First-principles data

| crystal | space group | theory | surface energy [J/m²] |
|---|---|---|---|
| ZnGeAsP(11$\bar{1}$) slab | Cc | DFT (r2SCAN) | 0.89 |
| LaBiO$_{4}$(021) slab | C2/c | DFT (r2SCAN) | 0.71 |